diamond cubic Si, Te-B pair (Te_{Si}–B_{Si}), charge +1, C3v symmetry by r²SCAN -> B–Si separation averaged over 3 neighbours of the defect's boron atom (64-site supercell, single-k-point sampling) 2.086 Å, total spin magnetic moment 0 μ_B